DFT (r2SCAN) run on Pd2Te3 (11-20) [R-3], 10.6 Å thick layer finished: mean nearest-neighbour distance = 2.671 Å, separation of the film's two opposite outermost atomic planes = 9.387 Å, separation of the closest pair of atoms = 2.631 Å
EAM (force field) run on FeCoPt2 (010) [Cm], 6.7 Å thick layer finished: surface energy = 2.77 J/m²
hybrid DFT (HSE06) run on Mg3HfTi2N6 [C2/m], carbon-on-nitrogen substitution (CN) (site 2 of 2), sublattice concentration 1/18 (remark: doubtful: it includes the strain energy of another functional's geometry) finished: ΔE_sub = 4.42 eV
PET-OMat-S (machine-learned potential) run on MoWP2O8F2 [P-1] finished: average volume per atom = 14.1 Å^3/atom
DFT (PBEsol) run on V2MoAu [P4/mmm], neutral antisite vanadium on the gold sublattice, 32-atom cell, chemical potentials of the pure elements finished: defect formation energy = 0.06 eV
hybrid DFT (HSE06) run on Hf2Ni12P7 [P-6], zirconium-on-hafnium substitution (ZrHf) (18-fold site), sublattice concentration 1/4 finished: DOS near EF (about ±0.4 eV) = 0.262 states/eV per atom
DFT (r2SCAN) run on La8PdSn2 [C2/m] (remark: doubtful: it relaxed to a cell whose proportions differ from the given one's by over 8%; without LO-TO splitting) finished: highest optical phonon frequency at Γ = 134 cm-1
DFT (PBEsol) run on Ca2RhZn3 (10-10) [P63/mmc], 13.8 Å thick layer finished: DOS near EF (about ±0.2 eV) = 0.567 states/eV per atom